Calculated properties

Crystal & Space group & Case & Theory & Density of states within about 0.2 eV of the Fermi energy [states/eV per atom] \\
\hline
Ti3ZnAl2 & P4/mmm & - & HSE06 & 0.581 \\
Ta4In(001) surface & #87 & 6.9 Å thick film & r2SCAN-L & 0.855 \\